Compound & Space group & System & Functional & Remark & Result \\
\hline
La2In & Pnma & (010) surface, 8.3 Å film & r2SCAN & - & density of states N(E) averaged over approximately E$_F$ ± 0.2 eV 1.379 states/eV per atom \\
Sn$_4$Sr$_3$Zn$_2$ & - & (110) slab, ~9 Å thick, indexed on the ordered crystal's axes, outermost Sn replaced by Ge & HSE06 & - & density of states N(E) averaged over approximately E$_F$ ± 0.2 eV 0.319 states/eV per atom \\
(100)-oriented MoTaV surface & P4/nmm & 7.8 Å slab & HSE06 & - & density of states N(E) averaged over approximately E$_F$ ± 0.2 eV 0.598 states/eV per atom \\
(110)-oriented Al$_3$Sc$_5$ surface & P4/mmm & 4.4 Å slab & r2SCAN & - & density of states N(E) averaged over approximately E$_F$ ± 0.2 eV 1.268 states/eV per atom \\
(10$\bar{1}$0)-oriented Ag$_7$Pd$_2$ surface & P$\bar{3}$1m & 12.8 Å slab & LDA & doubtful & density of states N(E) averaged over approximately E$_F$ ± 0.2 eV 0.404 states/eV per atom \\
FeB2 & P63/mmc & (10-10) surface, 7.2 Å film & optPBE-vdW & - & density of states N(E) averaged over approximately E$_F$ ± 0.2 eV 0.353 states/eV per atom; spin polarization near the Fermi level -29.22 %; largest on-site spin moment 0.732 μ_B \\
Co3Al4 & R-3m & (0001) surface, 12.8 Å film & WC & - & density of states N(E) averaged over approximately E$_F$ ± 0.2 eV 0.679 states/eV per atom \\
(001)-oriented Ta$_{10}$W surface & C2/m & 6.2 Å slab & HSE03 & - & density of states N(E) averaged over approximately E$_F$ ± 0.2 eV 0.942 states/eV per atom \\
AgInSr$_3$ & - & (001) slab, film thickness ca. 11 Å, Miller indices {110} in the underlying tetragonal lattice, Tl substitution at the outermost In positions & HSE06 & doubtful & density of states N(E) averaged over approximately E$_F$ ± 0.2 eV 0.754 states/eV per atom \\
(100)-oriented In$_3$Mg$_2$Y surface & Cmmm & 4.5 Å slab & HSE06 & doubtful & density of states N(E) averaged over approximately E$_F$ ± 0.2 eV 0.601 states/eV per atom \\
(11$\bar{2}$0)-oriented As$_2$CuY$_2$ surface & P6$_3$/mmc & 6.1 Å slab & SOGGA & - & density of states N(E) averaged over approximately E$_F$ ± 0.2 eV 0.428 states/eV per atom \\
(10$\bar{1}$0)-oriented GaRu$_3$Sc$_4$ surface & R$\bar{3}$m & 5.2 Å slab & r2SCAN & - & density of states N(E) averaged over approximately E$_F$ ± 0.2 eV 0.570 states/eV per atom \\
(10$\bar{1}$0)-oriented D019 Ir$_3$W surface & P6$_3$/mmc & 19.0 Å slab & LDA & doubtful & density of states N(E) averaged over approximately E$_F$ ± 0.2 eV 0.669 states/eV per atom \\
As$_2$GeNi$_5$ & - & (001) slab, ~11 Å thick, indexed on the ordered crystal's axes, outermost As replaced by P & r2SCAN & - & density of states N(E) averaged over approximately E$_F$ ± 0.2 eV 0.576 states/eV per atom \\
(010)-oriented HfRuSi surface & Pnma & 8.1 Å slab & r2SCAN & - & density of states N(E) averaged over approximately E$_F$ ± 0.2 eV 0.660 states/eV per atom \\
TaPt2SSe5 & Cm & - & r2SCAN+D3(BJ) & - & density of states N(E) averaged over approximately E$_F$ ± 0.2 eV 0.427 states/eV per atom \\
Pd3Se2 & R32 & (0001) surface, 10.4 Å film & PBEsol & - & density of states N(E) averaged over approximately E$_F$ ± 0.2 eV 0.728 states/eV per atom \\
Y3ScAg2 & P4/mmm & - & LDA & - & density of states N(E) averaged over approximately E$_F$ ± 0.2 eV 1.053 states/eV per atom \\
(11$\bar{2}$0)-oriented PdRh surface & P3m1 & 5.4 Å slab & HSE06 & - & density of states N(E) averaged over approximately E$_F$ ± 0.2 eV 0.926 states/eV per atom \\
AlGa$_2$Ru$_3$ & - & (010) slab, parent-cubic {110} orientation, thickness of about 13 Å, with replacement of the outermost gallium by germanium & HISS & - & density of states N(E) averaged over approximately E$_F$ ± 0.2 eV 0.390 states/eV per atom \\
Sc3Ga & Pm-3m & (311) surface, 7.8 Å film & MS-PBEl & - & density of states N(E) averaged over approximately E$_F$ ± 0.2 eV 1.409 states/eV per atom \\
(11$\bar{2}$0)-oriented CoNi$_2$Ru surface & R$\bar{3}$m & 6.3 Å slab & HSE06 & - & density of states N(E) averaged over approximately E$_F$ ± 0.2 eV 0.242 states/eV per atom; spin polarization near the Fermi level -8.08 %; largest on-site spin moment 2.234 μ_B \\
(100)-oriented tetragonal Ge$_2$Mo surface & - & 8.2 Å slab & r2SCAN+SOC & - & density of states N(E) averaged over approximately E$_F$ ± 0.2 eV 0.595 states/eV per atom \\
(11$\bar{2}$0)-oriented Ba$_6$IrPt surface & R$\bar{3}$ & 11.4 Å slab & r2SCAN+SOC & - & density of states N(E) averaged over approximately E$_F$ ± 0.2 eV 0.957 states/eV per atom \\
BaSr & - & (10-10) film, about 11 Å thick, with Ca for the outermost Ba & rMS-RPBEl & - & density of states N(E) averaged over approximately E$_F$ ± 0.2 eV 1.387 states/eV per atom \\
(010)-oriented Cu$_3$SbTe$_4$ surface & Pmn2$_1$ & 14.6 Å slab & HSE06 & - & density of states N(E) averaged over approximately E$_F$ ± 0.2 eV 0.422 states/eV per atom \\
(10$\bar{1}$0)-oriented Ca$_2$IrMg$_3$ surface & P6$_3$/mmc & 10.2 Å slab & mBEEF & - & density of states N(E) averaged over approximately E$_F$ ± 0.2 eV 0.630 states/eV per atom \\
(001)-oriented rock-salt SY surface & - & 10.9 Å slab & mBEEF & - & density of states N(E) averaged over approximately E$_F$ ± 0.2 eV 0.493 states/eV per atom \\
(101)-oriented BiO$_2$Tb$_2$ surface & I4/mmm & 7.4 Å slab & PBEsol & - & density of states N(E) averaged over approximately E$_F$ ± 0.2 eV 2.686 states/eV per atom; spin polarization near the Fermi level -95.59 %; largest on-site spin moment 5.770 μ_B \\
(100)-oriented NNi$_2$Si$_2$Sr surface & I4/mmm & 7.6 Å slab & HSE06 & - & density of states N(E) averaged over approximately E$_F$ ± 0.2 eV 0.270 states/eV per atom \\
MoNi$_5$Pt$_6$ & - & (001) slab, film thickness ca. 11 Å, Miller indices {110} in the underlying tetragonal lattice, Pd substitution at the outermost Ni positions & r2SCAN & - & density of states N(E) averaged over approximately E$_F$ ± 0.2 eV 0.863 states/eV per atom; spin polarization near the Fermi level -42.36 %; largest on-site spin moment 0.931 μ_B \\
Al$_5$AuRu$_4$ & P4/mmm & - & HSE06 & - & density of states N(E) averaged over approximately E$_F$ ± 0.2 eV 0.282 states/eV per atom \\